Formula; Symmetry; System; Functional; Volume per atom [Å³ per atom]
Cu2SiTe3; Cmc21, No. 36; -; PET-OMAD-S (machine-learned potential); 25.6
Zr2Co2BiSb; P-4m2, No. 115; superlattice with 1/1 periodicity; DFT-PBEsol; 18.7
Cd3S2Te; I-4m2, No. 119; -; DFT-r2SCAN; 28.4
Sc2Zr3N4; P-3m1, No. 164; -; BEEF-vdW; 13.3
PtAuAgIn; P42/mmc, No. 131; -; DFT-HSE06; 17.5
W4C3; Cmmm; -; SCAN+rVV10; 11.1
In7As2Bi5; R3m, No. 160; -; r²SCAN+D3(BJ)-ATM; 35.1
Rb5HBr3F; Cm; -; optPBE-vdW; 35.2
AlIn3Se8; Cm, No. 8; -; r²SCAN+D3(BJ); 25.2
In4Al3PAs6; R3m, No. 160; -; DFT-PBEsol; 25.4
Sc2HfGa; P4/mmm, No. 123; -; optB86b-vdW; 20.5
YAlCO; R-3m, No. 166; -; HSE12; 13.2